Relaxed structures from a DFT study of N on P's site at the In core of the 90° Shockley partial in InP (F-43m)

They can include metastable forms and reference structures, such as a clean host or a free molecule. Learned potentials proposed many of the starting structures, and made any amorphous part.

The defect in the dipole's cell (In288NP287, charge +2), relaxed in r2SCAN:
576
Lattice="20.4103 -20.5032 0.021 22.9027 20.5032 -0.0398 0 0 16.707" pbc="T T T"
P 11.409 -10.661 0.022
P 28.3 -7.257 -0.002
In 30.701 -6.426 0.019
P 30.783 -3.86 0.006
P 37.697 -3.926 -0.001
In 3.951 -2.979 0.034
P 3.64 -0.435 0.036
P 36.882 2.938 -0.007
In 17.364 3.905 -0.013
P 17.433 6.444 -0.002
P 24.594 6.427 -0.011
P 31.878 6.365 0.038
In 19.828 7.289 -0.01
In 27.016 7.274 -0.003
In 34.302 7.255 -0.006
P 12.638 9.791 -0.016
P 19.839 9.836 -0.001
P 27.049 9.836 -0.007
In 15.033 10.631 0.029
In 22.236 10.7 -0.012
In 29.466 10.694 0.006
P 22.186 13.256 -0.016
P 29.43 13.261 -0.012
In 17.391 14.03 -0.005
In 24.59 14.108 -0.019
P 24.452 16.663 -0.03
In 19.644 17.496 -0.031
In 31.864 3.784 0.11
P 15.004 13.178 0.085
In 14.482 0.585 0.163
In 33.188 -3.082 0.287
P 33.94 -0.611 0.902
In 11.994 0.594 1.478
P 36.014 -0.626 1.742
P 12.739 -3.724 1.93
In 12.66 -6.307 2.031
In 15.264 -2.94 2.035
P 30.046 -0.493 2.001
P 15.896 -0.449 2.046
P 22.955 -0.432 2.03
In 40.892 0.447 2.034
In 25.396 0.451 1.977
P 11.406 3.042 2.021
In 6.735 3.857 2.012
In 13.764 3.955 2.025
In 9.043 7.288 2.022
P 22.906 20.07 2.034
P 17.636 -17.51 2.09
In 20.047 -16.655 2.094
P 19.914 -14.101 2.092
P 27.078 -14.092 2.061
In 15.028 -13.271 2.099
In 22.322 -13.257 2.085
P 15.032 -10.69 2.094
P 22.286 -10.697 2.083
P 29.44 -10.677 2.073
In 31.848 -9.89 2.083
In 17.462 -9.837 2.089
In 24.679 -9.821 2.089
In 10.203 -9.748 2.109
P 31.842 -7.356 2.089
P 17.517 -7.268 2.084
P 24.717 -7.265 2.082
P 10.212 -7.152 2.085
In 19.945 -6.418 2.081
In 27.116 -6.416 2.081
P 20.098 -3.854 2.075
P 27.223 -3.857 2.07
P 5.218 -3.827 2.121
In 36.517 -3.139 2.102
In 22.525 -2.973 2.068
In 29.622 -3.035 2.089
In 7.635 -2.923 2.147
In 18.27 0.429 2.064
P 4.375 2.956 2.083
P 18.503 2.982 2.067
P 25.703 2.998 2.057
In 35.545 3.722 2.079
In 28.161 3.831 2.069
In 20.899 3.86 2.071
P 35.503 6.321 2.069
P 21 6.414 2.078
P 28.237 6.399 2.079
P 13.832 6.482 2.074
In 30.672 7.245 2.13
In 16.239 7.275 2.082
In 23.403 7.285 2.08
P 16.243 9.815 2.11
P 23.431 9.842 2.08
P 30.699 9.829 2.093
In 18.635 10.671 2.088
In 25.843 10.698 2.082
P 18.588 13.221 2.092
P 25.806 13.258 2.075
In 20.975 14.094 2.075
In 28.219 14.12 2.086
P 20.843 16.649 2.061
In 23.229 17.519 2.057
In 34.223 -6.535 2.219
P 7.227 -0.385 2.206
In 4.777 0.415 2.165
P 33.031 2.889 2.249
P 34.167 -3.998 2.408
In 32.352 0.42 2.646
P 12.331 -0.427 3.859
In 28.828 0.432 4.036
In 37.103 0.432 3.991
In 11.628 -2.896 4.087
P 26.438 -0.434 4.125
P 39.591 -0.431 4.051
In 14.716 0.426 4.097
In 21.822 0.44 4.147
P 14.923 2.983 4.092
P 36.853 2.975 4.149
P 7.863 3.093 4.138
In 17.314 3.848 4.136
In 39.295 3.837 4.13
In 24.501 3.863 4.15
In 10.23 3.973 4.093
P 10.243 6.502 4.114
P 24.439 16.649 4.148
In 19.642 17.53 4.136
P 21.23 -17.524 4.19
In 23.624 -16.663 4.192
P 16.276 -14.106 4.181
P 23.505 -14.112 4.182
In 18.697 -13.253 4.178
In 25.899 -13.263 4.166
P 11.409 -10.669 4.19
P 18.675 -10.691 4.175
P 25.853 -10.71 4.169
In 28.242 -9.866 4.164
In 13.828 -9.777 4.173
In 21.09 -9.841 4.171
P 21.138 -7.278 4.167
P 28.245 -7.326 4.169
P 13.853 -7.188 4.15
In 30.658 -6.588 4.184
In 16.308 -6.391 4.165
In 23.543 -6.406 4.168
In 9.023 -6.244 4.193
P 30.64 -4.065 4.162
P 37.707 -3.898 4.204
P 16.431 -3.823 4.156
P 23.683 -3.847 4.159
P 9.061 -3.633 4.201
In 3.939 -3 4.197
In 18.903 -2.992 4.159
In 26.09 -2.982 4.157
P 3.572 -0.454 4.225
P 19.397 -0.459 4.162
In 1.159 0.431 4.173
P 22.078 2.992 4.157
P 29.352 2.952 4.181
P 17.405 6.399 4.168
P 24.608 6.423 4.162
P 31.874 6.357 4.243
In 34.304 7.242 4.163
In 12.64 7.309 4.152
In 19.804 7.26 4.163
In 27.031 7.283 4.165
P 12.637 9.84 4.169
P 19.825 9.811 4.172
P 27.074 9.851 4.165
In 15.048 10.625 4.204
In 22.222 10.682 4.168
In 29.497 10.729 4.177
P 22.173 13.238 4.164
P 29.506 13.311 4.163
In 17.396 14.05 4.186
In 24.574 14.094 4.161
In 31.849 3.776 4.332
P 15.027 13.161 4.261
In 8.338 0.58 4.36
In 32.926 -3.12 4.487
P 32.254 -0.63 5.126
In 10.851 0.652 5.598
P 30.174 -0.628 5.947
P 36.14 -0.495 6.139
In 13.774 3.903 6.136
P 17.523 -7.259 6.25
P 20.101 -3.856 6.245
In 29.584 -3.122 6.237
In 22.528 -2.978 6.249
P 15.77 -0.466 6.235
In 18.237 0.432 6.229
In 40.829 0.434 6.154
In 25.351 0.463 6.244
P 18.466 2.982 6.24
P 11.402 3.081 6.165
In 20.887 3.851 6.241
In 28.124 3.858 6.243
P 13.828 6.439 6.227
In 9.051 7.298 6.214
In 23.399 7.273 6.249
P 25.803 13.245 6.246
In 20.971 14.097 6.249
In 28.218 14.1 6.245
P 20.835 16.655 6.228
In 23.223 17.521 6.232
P 22.862 20.071 6.207
P 17.602 -17.518 6.266
In 20.019 -16.663 6.273
P 19.902 -14.106 6.272
P 27.081 -14.071 6.275
In 22.308 -13.254 6.27
In 15.071 -13.227 6.271
P 15.047 -10.657 6.259
P 22.276 -10.696 6.265
P 29.445 -10.666 6.258
In 31.85 -9.868 6.285
In 10.21 -9.77 6.285
In 17.476 -9.824 6.262
In 24.676 -9.839 6.256
P 24.707 -7.283 6.257
P 31.844 -7.331 6.296
P 10.223 -7.179 6.282
In 19.951 -6.418 6.256
In 27.106 -6.448 6.261
In 12.661 -6.32 6.264
P 27.189 -3.894 6.256
P 5.211 -3.847 6.271
P 12.727 -3.725 6.272
In 15.239 -3.009 6.275
In 36.509 -3.044 6.276
In 7.619 -2.94 6.27
P 22.936 -0.436 6.257
In 4.678 0.427 6.339
P 4.385 2.976 6.267
P 25.68 3.006 6.25
In 35.64 3.849 6.28
In 6.747 3.886 6.257
P 20.99 6.406 6.252
P 28.226 6.417 6.262
P 35.551 6.412 6.256
In 16.227 7.264 6.25
In 30.658 7.266 6.308
P 16.238 9.804 6.292
P 23.428 9.831 6.255
P 30.695 9.841 6.273
In 18.633 10.655 6.261
In 25.841 10.685 6.253
P 18.592 13.203 6.265
In 34.237 -6.522 6.365
P 7.075 -0.433 6.376
P 33.219 2.944 6.431
P 34.192 -3.979 6.483
In 33.854 0.468 6.819
P 10.84 -0.365 8.095
In 29.128 0.44 8.189
In 37.376 0.407 8.178
In 10.249 3.948 8.245
P 25.872 -10.662 8.349
In 28.27 -9.814 8.345
P 21.137 -7.271 8.349
P 13.882 -7.232 8.335
In 16.328 -6.42 8.349
In 23.546 -6.404 8.345
P 16.474 -3.853 8.343
P 23.692 -3.841 8.339
In 18.929 -3.002 8.34
In 26.101 -2.959 8.337
In 11.3 -2.915 8.294
P 19.331 -0.457 8.341
P 26.636 -0.43 8.256
P 39.768 -0.448 8.296
In 21.755 0.441 8.331
In 15.074 0.68 8.319
P 36.881 2.939 8.349
P 7.928 2.984 8.339
P 22.055 2.989 8.335
P 29.386 2.981 8.31
P 14.897 3.151 8.313
In 17.356 3.904 8.33
In 24.481 3.87 8.336
In 39.298 3.85 8.331
P 17.41 6.437 8.347
P 24.591 6.424 8.345
P 10.243 6.475 8.303
In 12.646 7.265 8.317
In 19.818 7.277 8.343
P 12.646 9.799 8.337
P 27.051 9.833 8.348
In 22.228 10.691 8.343
P 22.179 13.248 8.338
P 29.449 13.258 8.342
In 17.393 14.031 8.349
In 24.584 14.102 8.333
P 24.457 16.659 8.318
In 19.641 17.498 8.324
P 21.223 -17.524 8.361
In 23.615 -16.658 8.369
P 16.28 -14.093 8.365
P 23.509 -14.103 8.359
In 18.702 -13.244 8.364
In 25.891 -13.212 8.351
P 11.406 -10.657 8.386
P 18.673 -10.681 8.357
In 13.836 -9.808 8.356
In 21.09 -9.835 8.356
P 28.301 -7.262 8.351
In 8.959 -6.354 8.376
In 30.701 -6.427 8.373
P 30.783 -3.861 8.36
P 37.695 -3.926 8.353
P 8.873 -3.784 8.377
In 3.965 -2.988 8.364
P 3.558 -0.449 8.435
In 1.127 0.427 8.365
In 8.299 0.432 8.437
P 31.878 6.365 8.395
In 27.015 7.271 8.352
In 34.301 7.257 8.351
P 19.829 9.826 8.354
In 15.04 10.637 8.381
In 29.472 10.691 8.363
P 15.006 13.181 8.439
In 31.866 3.784 8.466
In 33.187 -3.082 8.641
P 33.94 -0.611 9.255
P 36.013 -0.627 10.098
P 12.714 -3.746 10.324
In 25.383 0.449 10.339
In 11.503 0.667 10.269
P 17.637 -17.509 10.448
P 19.916 -14.101 10.45
P 27.078 -14.078 10.429
P 15.032 -10.689 10.449
P 22.287 -10.697 10.442
P 29.443 -10.674 10.431
In 31.852 -9.893 10.439
In 17.461 -9.836 10.448
In 24.68 -9.822 10.436
P 31.843 -7.358 10.444
P 17.516 -7.264 10.449
P 24.719 -7.267 10.432
In 19.946 -6.418 10.439
In 27.118 -6.42 10.434
In 12.652 -6.335 10.399
P 20.096 -3.852 10.438
P 27.226 -3.862 10.423
In 15.224 -3 10.398
In 22.525 -2.976 10.425
In 29.623 -3.036 10.444
P 30.051 -0.495 10.356
P 15.725 -0.449 10.446
P 22.934 -0.432 10.404
In 18.202 0.431 10.434
In 40.887 0.448 10.41
P 4.392 2.962 10.425
P 18.462 2.981 10.422
P 25.698 2.996 10.411
P 11.356 3.153 10.403
In 35.546 3.723 10.435
In 28.158 3.83 10.424
In 6.747 3.878 10.422
In 20.88 3.855 10.422
P 35.504 6.322 10.425
P 20.987 6.409 10.433
P 28.235 6.398 10.435
P 13.819 6.465 10.428
In 9.042 7.293 10.392
In 16.23 7.266 10.447
In 23.395 7.282 10.433
P 23.429 9.84 10.434
In 18.631 10.665 10.445
In 25.842 10.7 10.434
P 18.586 13.216 10.446
P 25.811 13.262 10.425
In 20.973 14.09 10.43
In 28.226 14.128 10.429
P 20.843 16.647 10.412
In 23.229 17.518 10.404
P 22.899 20.068 10.436
In 20.049 -16.655 10.458
In 15.029 -13.271 10.454
In 22.323 -13.258 10.455
In 10.2 -9.751 10.482
P 10.203 -7.152 10.486
P 5.229 -3.816 10.46
In 36.516 -3.14 10.457
In 7.641 -2.903 10.495
In 4.826 0.424 10.479
In 13.768 3.942 10.465
In 30.67 7.244 10.487
P 16.237 9.807 10.465
P 30.696 9.829 10.455
In 34.224 -6.535 10.574
P 33.032 2.889 10.604
P 7.301 -0.359 10.671
P 34.167 -3.999 10.763
In 32.355 0.419 11.001
In 37.098 0.431 12.348
P 12.268 -0.458 12.371
P 39.583 -0.435 12.416
In 28.829 0.432 12.387
P 21.251 -17.527 12.544
P 16.277 -14.106 12.535
P 23.514 -14.137 12.542
In 18.698 -13.254 12.535
In 25.888 -13.242 12.523
P 18.677 -10.692 12.53
P 25.849 -10.695 12.523
In 28.243 -9.865 12.523
In 13.831 -9.78 12.531
In 21.091 -9.841 12.528
P 21.141 -7.28 12.521
P 28.247 -7.326 12.524
P 13.855 -7.191 12.515
In 30.659 -6.588 12.538
In 16.304 -6.376 12.527
In 23.545 -6.409 12.519
P 30.641 -4.066 12.516
P 23.686 -3.851 12.511
P 16.415 -3.799 12.526
In 3.936 -2.98 12.527
In 11.556 -2.955 12.475
In 18.891 -2.985 12.516
In 26.091 -2.985 12.509
P 19.293 -0.439 12.548
P 26.441 -0.438 12.475
In 1.226 0.434 12.544
In 21.752 0.439 12.501
P 7.824 3.022 12.542
P 14.916 3.006 12.508
P 22.061 2.988 12.505
P 29.352 2.951 12.534
P 36.854 2.974 12.503
In 39.296 3.836 12.487
In 17.323 3.856 12.523
In 24.49 3.861 12.499
P 17.399 6.403 12.532
P 24.604 6.423 12.514
P 10.225 6.485 12.487
In 34.305 7.24 12.52
In 12.628 7.284 12.523
In 19.801 7.262 12.524
In 27.027 7.287 12.519
P 12.632 9.821 12.523
P 19.826 9.813 12.529
P 27.073 9.859 12.519
In 22.224 10.686 12.523
In 29.494 10.742 12.535
P 22.18 13.243 12.517
P 29.498 13.331 12.52
In 17.393 14.045 12.54
In 24.583 14.102 12.512
P 24.443 16.656 12.494
In 19.643 17.527 12.489
In 23.66 -16.699 12.568
P 11.412 -10.672 12.553
In 8.996 -6.194 12.584
P 37.707 -3.903 12.557
P 8.989 -3.558 12.616
P 3.669 -0.433 12.582
In 14.655 0.475 12.581
In 10.171 3.956 12.554
P 31.874 6.356 12.597
In 15.042 10.615 12.562
P 15.024 13.153 12.615
In 31.848 3.776 12.686
In 32.927 -3.121 12.841
In 8.204 0.476 13.018
P 32.254 -0.631 13.48
In 10.77 0.588 14.145
P 30.174 -0.628 14.298
P 36.133 -0.498 14.492
In 40.845 0.435 14.503
P 17.611 -17.518 14.617
In 20.031 -16.668 14.622
P 19.906 -14.11 14.624
P 27.072 -14.034 14.63
In 22.315 -13.264 14.623
In 15.072 -13.228 14.625
P 15.051 -10.659 14.614
P 22.278 -10.704 14.618
P 29.445 -10.665 14.616
In 31.85 -9.87 14.639
In 10.206 -9.759 14.638
In 17.477 -9.82 14.614
In 24.672 -9.833 14.612
P 17.526 -7.256 14.6
P 24.706 -7.279 14.611
P 31.845 -7.333 14.649
P 10.215 -7.164 14.64
In 19.953 -6.413 14.605
In 27.106 -6.446 14.614
In 12.66 -6.315 14.625
P 20.099 -3.853 14.593
P 27.19 -3.893 14.609
P 5.212 -3.758 14.625
P 12.72 -3.724 14.635
In 29.584 -3.122 14.59
In 22.526 -2.979 14.598
In 36.51 -3.046 14.629
In 15.225 -2.93 14.64
P 22.925 -0.436 14.584
In 18.098 0.436 14.647
In 25.342 0.463 14.582
P 4.425 2.88 14.622
P 11.411 3.031 14.552
P 18.477 2.977 14.605
P 25.676 3.007 14.597
In 35.64 3.846 14.634
In 6.719 3.939 14.616
In 13.79 3.887 14.612
In 20.889 3.851 14.598
In 28.121 3.859 14.593
P 13.819 6.428 14.594
P 20.997 6.409 14.607
P 28.225 6.419 14.613
P 35.554 6.408 14.609
In 9.053 7.3 14.593
In 16.219 7.257 14.626
In 23.405 7.283 14.602
P 16.235 9.8 14.648
P 23.441 9.845 14.607
P 30.694 9.846 14.625
In 18.631 10.655 14.617
In 25.854 10.713 14.606
P 18.594 13.204 14.618
P 25.829 13.282 14.599
In 20.974 14.098 14.601
In 28.244 14.169 14.601
P 20.84 16.656 14.58
In 23.23 17.522 14.583
P 22.885 20.071 14.551
In 34.237 -6.524 14.719
In 7.522 -2.609 14.658
N 7.035 -0.423 14.736
P 15.629 -0.385 14.745
In 4.962 0.3 14.675
In 30.657 7.27 14.66
P 34.193 -3.981 14.837
P 33.219 2.943 14.784
In 33.851 0.468 15.174
P 10.481 -0.474 16.45
In 29.126 0.441 16.538
In 37.375 0.406 16.525
In 11.239 -2.93 16.627
P 39.767 -0.45 16.636
P 26.634 -0.428 16.596
In 8.035 0.322 16.577
P 7.886 2.922 16.638
In 10.238 3.867 16.645
P 21.234 -17.528 16.709
In 23.639 -16.695 16.697
P 16.281 -14.095 16.717
P 23.514 -14.129 16.706
In 18.702 -13.245 16.713
In 25.88 -13.199 16.712
P 18.675 -10.682 16.706
P 25.868 -10.652 16.705
In 13.838 -9.807 16.707
In 21.09 -9.834 16.705
In 28.267 -9.809 16.701
P 21.137 -7.27 16.698
P 13.888 -7.233 16.685
In 16.329 -6.406 16.694
In 23.545 -6.402 16.699
In 8.919 -6.32 16.709
P 16.475 -3.847 16.679
P 23.692 -3.839 16.689
P 8.795 -3.749 16.684
In 18.923 -2.995 16.687
In 26.1 -2.957 16.689
P 19.357 -0.459 16.665
In 1.187 0.429 16.683
In 21.764 0.444 16.663
P 22.067 2.991 16.686
P 29.385 2.982 16.66
P 14.987 3.091 16.687
In 39.3 3.849 16.68
In 24.487 3.872 16.686
P 10.233 6.419 16.659
In 12.627 7.253 16.683
